{"formula": "monoclinic SrNi2F6", "sg": "C2/m", "xc": "r2SCAN+rVV10", "net moment [μB/atom]": 0.44}
{"formula": "(010) triclinic Pt7Cu4 surface", "sg": "P-1", "case": "13.8 Å thin film", "xc": "rMS-RPBEl", "remark": "doubtful: it includes the strain energy of another functional's geometry", "surface energy [J/m2]": 1.97}
{"formula": "monoclinic BaSrPbGe", "sg": "C2", "xc": "DFT-r2SCAN", "lattice constant a [Å]": 5.099, "lattice constant b [Å]": 12.25, "lattice constant c [Å]": 4.514, "density [g/cm³]": 5.944, "mean distance to the nearest neighbour [Å]": 3.191, "mean distance from Pb to its 2 nearest neighbours [Å]": 2.900}
{"formula": "monoclinic GeSSe", "sg": "P2_1/c", "case": "ultrathin sheet, 1-layer slab", "xc": "DFT (LDA)", "ionization energy [eV]": 6.16}
{"formula": "D019 MoIr3", "case": "Ni replacing Ir (Ni_{Ir}), 1 out of 18", "xc": "HSE12s", "density of states within about 0.4 eV of the Fermi level [states/eV per atom]": 0.525}
{"formula": "tetragonal GaGe2Sb", "sg": "I-42d", "xc": "r2SCAN+SOC", "computed band gap [eV]": 0.00}
{"formula": "tetragonal NiCr2Te4", "sg": "I4_1/amd", "xc": "DFT-PBEsol", "density of states within about 0.4 eV of the Fermi level [states/eV per atom]": 0.590, "spin polarisation near the Fermi level [%]": 20.77, "largest spin moment on one atom [μB]": 2.841}
{"formula": "(101) tetragonal Ti4MoIr5 surface", "sg": "P4/mmm", "case": "8.5 Å thin film", "xc": "r2SCAN+SOC", "work function [eV]": 3.94}
{"formula": "rhombohedral Ga2S2Te", "sg": "R-3m", "xc": "DFT (LDA)", "bulk modulus [GPa]": 48}
{"formula": "Sr2CoCuP2", "sg": "P-6m2", "case": "(11-20) surface, 7.8 Å film", "xc": "DFT-HSE06", "ionization energy [eV]": 3.37}
{"formula": "tetragonal Mn5Fe2Ni3", "sg": "P4/mmm", "xc": "DFT-PBEsol", "density of states within about 0.2 eV of the Fermi level [states/eV per atom]": 0.959, "spin polarisation near the Fermi level [%]": 15.59, "shear modulus (Hill average) [GPa]": 78.71, "Young's modulus (Hill average) [GPa]": 207.5, "elastic constant C11 [GPa]": 240.2, "elastic constant C12 [GPa]": 183.7}
{"formula": "tetragonal PdCuAl2", "sg": "P4/mmm", "case": "Co replacing Cu (Co_{Cu}), 1 out of 8", "xc": "GAM", "density of states within about 0.4 eV of the Fermi level [states/eV per atom]": 0.266}
{"formula": "Al5P3As2", "sg": "C2", "case": "(100) surface, 17.6 Å film", "xc": "HISS", "computed smallest direct gap [eV]": 1.619}
{"formula": "trigonal Ti3VC2P2", "sg": "P3m1", "case": "neutral vanadium antisite on the Ti site (site 3 of 3), 32-site supercell, all Δμ = 0 relative to the elemental phases", "xc": "r2SCAN+D3(BJ)", "defect formation energy [eV]": 0.70}
{"formula": "Fe5Co4Ni", "sg": "P4/m", "xc": "PBEsol+DMFT", "largest lasting moment of a d shell in the paramagnet [μB]": 2.421, "largest instantaneous moment of a d shell [μB]": 2.682}
{"formula": "trigonal Hf3Zr2S5Se5", "sg": "P3m1", "xc": "HSE06+D3(BJ)", "computed widest gap near the Fermi level [eV]": 1.269, "computed gap between filled and empty levels [eV]": 1.269}
{"formula": "MgZnSe2", "sg": "Cm", "case": "neutral Mg-on-Zn antisite (site 2 of 3), 24-atom cell, from the pure elements", "xc": "DFT-PBEsol", "remark": "doubtful: it relaxed to a cell whose proportions differ from the given one's by over 8%", "defect formation energy [eV]": -1.10}
{"formula": "K2Na2ThO4", "sg": "C2/m", "case": "(001) surface, 21.3 Å film", "xc": "DFT-PBEsol", "surface energy [J/m2]": 0.30}
{"formula": "(001) orthorhombic KGaH2 surface", "sg": "Cmcm", "case": "9.0 Å thin film", "xc": "DFT-PBEsol", "electron affinity [eV]": 2.38}
{"formula": "tetragonal Hg2SiTe4", "sg": "I-4", "case": "B replacing Si (B_{Si}), 1 out of 5", "xc": "DFT (LDA)", "substitution energy [eV]": 1.37}
{"formula": "Cd2Zn4S3Se3", "sg": "Pm", "case": "Hg substituting for Zn (site 1 of 4), 1 in 8", "xc": "r2SCAN+D3(BJ)", "substitution energy [eV]": 1.37}
{"formula": "(110) monoclinic AuAlS2 surface", "sg": "P2/c", "case": "15.7 Å thin film", "xc": "DFT-PBEsol", "surface energy [J/m2]": 0.64}
{"formula": "rhombohedral Ta5Ti3C8", "sg": "R3m", "case": "Si replacing C (Si_{C}) (site 8 of 8), 12.5% Si substitution", "xc": "N12", "density of states within about 0.4 eV of the Fermi level [states/eV per atom]": 0.379}
{"formula": "Ni2Zr3Ge4", "sg": "C2/m", "xc": "rev-vdW-DF2", "density of states within about 0.4 eV of the Fermi level [states/eV per atom]": 0.508}
{"formula": "CrPt6Sb", "sg": "P4/mmm", "case": "neutral Pt vacancy (next to 8 Pt and 4 Sb), 32-atom cell", "xc": "r2SCAN+rVV10", "density of states within about 0.4 eV of the Fermi level [states/eV per atom]": 0.838, "spin polarisation near the Fermi level [%]": 44.54, "net spin moment of the cell [μB]": 15.1, "largest spin moment on one atom [μB]": 3.391}
{"formula": "monoclinic Ca2HgBr6", "sg": "C2/m", "case": "ultrathin sheet, 1-layer slab", "xc": "rVV10", "energy of formation [eV/atom]": -1.70}
{"formula": "orthorhombic Pt2Pd4B", "sg": "Fddd", "case": "neutral B vacancy (V_{B}), supercell of 28 atoms", "xc": "DFT-HSE06", "density of states within about 0.4 eV of the Fermi level [states/eV per atom]": 0.790}
{"formula": "ilmenite-type ZnSiO3", "sg": "R-3", "case": "B substituting for Si, 1 in 8", "xc": "DFT-PBEsol", "computed widest gap near the Fermi level [eV]": 3.425, "computed gap between filled and empty levels [eV]": 0.000}
{"formula": "monoclinic LaZr2CrN4", "sg": "P2_1/m", "case": "neutral La antisite on the Zr site (La_{Zr}), 32-site supercell, all Δμ = 0 relative to the elemental phases", "xc": "MACE-MPA-0 (machine-learned potential)", "defect formation energy [eV]": 1.62}
{"formula": "(001) monoclinic SrAgCrTe3 surface", "sg": "P2_1/m", "case": "9.4 Å thin film", "xc": "PBEsol+U", "remark": "doubtful: it includes the strain energy of another functional's geometry", "surface energy [J/m2]": 0.38}
{"formula": "trigonal PdNi5PtGe4", "sg": "P3m1", "case": "neutral Ni vacancy (V_{Ni}) (next to 6 Ge, 4 Ni and 1 Pt), 33-site supercell, all Δμ = 0 relative to the elemental phases", "xc": "PET-OMat-S (machine-learned potential)", "defect formation energy [eV]": 0.73}
{"formula": "Bi2SSeI2", "case": "Cl replacing I (Cl_{I}) (site 2 of 2) in a sheet, 1 out of 12", "xc": "HISS", "remark": "doubtful", "ionization energy [eV]": 6.91}